Calculated properties

Task: estimate the DFT-PBEsol result for the (100) surface of AgAl (space group P4/mmm) (12.8 Å film).
Answer: electronic density of states near the Fermi level (within about 0.2 eV) 0.318 states/eV per atom

Q: What does DFT-PBEsol give for Nb3S4 (space group P63/m, No. 176)?
A: The volume per atom is 18.7 Å³ per atom.

Task: estimate the DFT-r2SCAN result for W2Ru2Cu3Ni (space group Fmmm, No. 69).
Answer: enthalpy of formation 0.23 eV per atom

Task: estimate the DFT-r2SCAN result for Ta2MoSe4Te2 (space group P3m1).
Answer: electronic density of states near the Fermi level (within about 0.4 eV) 0.566 states/eV per atom